MgSnGe2O6 [R3, rhombohedral]; rVV10; heat of formation -1.83 eV per atom
Ga3Al2Bi3Sb2 [C2]; PBEsol; heat of formation 0.01 eV per atom
CaMnF6 [R-3m]; HSE06; heat of formation -3.02 eV per atom
ScPd2Zn2 [P-3m1, trigonal]; SCAN+rVV10 (remark: doubtful: the cell isn't fully relaxed); heat of formation -0.56 eV per atom
KNa2Au3SbAs [R3m, rhombohedral]; r²SCAN; heat of formation -0.50 eV per atom
LiLuPtSn [F-43m, cubic]; MACE-MPA-0 (machine-learned potential); heat of formation -0.92 eV per atom
CuPb2P3 [Imm2]; PBEsol; heat of formation 0.17 eV per atom
In4Al2NSb5 [Pm]; HSE06; heat of formation -0.04 eV per atom
Mn4Al4SiGe3 [I4mm, tetragonal]; LDA (remark: doubtful: it includes the strain energy of another functional's geometry); heat of formation -0.19 eV per atom
Fe2RuIn3 [P4/mmm, tetragonal]; r²SCAN (remark: doubtful); heat of formation 0.22 eV per atom
CuInTe2 [R3m, rhombohedral]; LAK (remark: doubtful: it includes the strain energy of another functional's geometry); heat of formation -0.36 eV per atom; vs experiment: CuInTe2 (I-42d): formation enthalpy = -107.1 kJ/mol
Ca2AgSi [Fm-3m, cubic]; PET-OMAD-S (machine-learned potential); heat of formation -0.36 eV per atom